Calculated properties

Calculations on a free-standing (100) film of 6 cation layers cut from polar orthorhombic (Pca21) ZrO2 (polar axis c, 1×2 cell, bare, doped with 2 Sc for Zr and 1 O vacancy per 51 Å² cell, dopants in the second cation layer) with LDA on r²SCAN+rVV10 geometries (remark: not checked against measurements; includes a move of the O vacancy to the surface) yield a solution energy of Sc taking up bixbyite Sc2O3 and giving off monoclinic ZrO2 of 0.268 eV per Sc and a Δ(E_vac,near − E_vac,far) on doping (faces near to and far from the dopants) of 0.08 eV.